Simulation summary

cristobalite-like germanium(IV) selenide [I-42d], Ti<sub>Ge</sub>, using elemental reference phases for the atomic chemical potentials by HSE06 (remark: a hybrid suits this metal reservoir poorly; not checked against measurements) => formation energy (E<sub>F</sub> = E<sub>g</sub>/2) -1.89 eV, defect charge state q (E<sub>F</sub> at midgap) 0.00 e, E<sub>form</sub> at the VBM (q = 0) -1.89 eV, E<sub>form</sub> at the VBM (q = -1) -0.36 eV, E<sub>form</sub> at the VBM (q = -2) 1.84 eV